DFT results

[transition-state theory on r2SCAN+rVV10] lone Ru adatom on the Ag-alloyed Cu(111) surface, with Ag in 25% of top-layer sites (remark: not checked against measurements; the added element's arrangement is assumed): hop frequency per pathway in the easiest direction at 25 °C = 4600 s⁻¹, hop frequency per pathway in the easiest direction at 100 °C = 270000 s⁻¹, hop frequency per pathway in the easiest direction at 250 °C = 2.8e+07 s⁻¹, hop frequency per pathway in the easiest direction at 400 °C = 3.6e+08 s⁻¹
[transition-state theory on PBEsol with r2SCAN+rVV10's prefactor] one Mo adatom on unpassivated Si(100) with buckled Si–Si dimers in a p(2×2) arrangement (remark: the same calculation in r2SCAN+rVV10 missed its lab check on barriers; it lies within the top layers, so is no ordinary adatom; probably depends on the cell's size; assumes that the spin changes freely along the path): hop frequency per pathway in the easiest direction at 25 °C = 2.3e-26 s⁻¹, hop frequency per pathway in the easiest direction at 100 °C = 1.5e-18 s⁻¹, hop frequency per pathway in the easiest direction at 250 °C = 1.3e-09 s⁻¹, hop frequency per pathway in the easiest direction at 400 °C = 0.00011 s⁻¹
[transition-state theory on PBEsol with r2SCAN+rVV10's prefactor] lone Ru adatom on the Pt-alloyed Ta(110) surface, with Pt in 25% of top-layer sites (remark: not checked against measurements; the added element's arrangement is assumed): hop frequency per pathway in the easiest direction at 25 °C = 1.9e-06 s⁻¹, hop frequency per pathway in the easiest direction at 100 °C = 0.0081 s⁻¹, hop frequency per pathway in the easiest direction at 250 °C = 110 s⁻¹, hop frequency per pathway in the easiest direction at 400 °C = 23000 s⁻¹
[transition-state theory on r2SCAN+rVV10] a single Mo adatom on bare NiSi(010), in the setting Pnma, whose b is the shortest axis (remark: this method missed its lab check on barriers; the thin slab distorts; the surface is metastable, as it has a lower form): hop frequency per pathway in the easiest direction at 25 °C = 6.2e-18 s⁻¹, hop frequency per pathway in the easiest direction at 100 °C = 6.9e-12 s⁻¹, hop frequency per pathway in the easiest direction at 250 °C = 5.5e-05 s⁻¹, hop frequency per pathway in the easiest direction at 400 °C = 0.37 s⁻¹
[transition-state theory on r2SCAN+rVV10] lone Cu adatom on the Pb-alloyed Mo(110) surface, with Pb in 25% of top-layer sites (remark: not checked against measurements; the added element's arrangement is assumed): hop frequency per pathway in the easiest direction at 25 °C = 0.41 s⁻¹, hop frequency per pathway in the easiest direction at 100 °C = 190 s⁻¹, hop frequency per pathway in the easiest direction at 250 °C = 200000 s⁻¹, hop frequency per pathway in the easiest direction at 400 °C = 9.7e+06 s⁻¹
[transition-state theory on RPBE with r2SCAN+rVV10's prefactor] single Pd adatom on a pseudomorphic Pd bilayer on the Ru(0001) surface (remark: not checked against measurements; the added element's arrangement is assumed; only a scale, as the barrier is under 3 kT): hop frequency per pathway in the easiest direction at 100 °C = 1e+11 s⁻¹, hop frequency per pathway in the easiest direction at 250 °C = 2.3e+11 s⁻¹, hop frequency per pathway in the easiest direction at 400 °C = 3.6e+11 s⁻¹
[transition-state theory on RPBE with r2SCAN+rVV10's prefactor] molybdenum adatom on platinum (100) (remark: the same calculation in r2SCAN+rVV10 missed its lab check on barriers; the adatom is metastable, as it's lower once it enters or rearranges the surface): hop frequency per pathway in the easiest direction at 25 °C = 1.7e-16 s⁻¹, hop frequency per pathway in the easiest direction at 100 °C = 9.1e-11 s⁻¹, hop frequency per pathway in the easiest direction at 250 °C = 0.00030 s⁻¹, hop frequency per pathway in the easiest direction at 400 °C = 1.3 s⁻¹
[transition-state theory on RPBE with rev-vdW-DF2's prefactor] single F atom adsorbed on the pristine β-Mo₂N(001) surface (remark: the same calculation in r2SCAN+rVV10 missed its lab check on barriers): hop frequency per pathway in the easiest direction at 25 °C = 630000 s⁻¹, hop frequency per pathway in the easiest direction at 100 °C = 1.4e+07 s⁻¹, hop frequency per pathway in the easiest direction at 250 °C = 5.2e+08 s⁻¹, hop frequency per pathway in the easiest direction at 400 °C = 3.8e+09 s⁻¹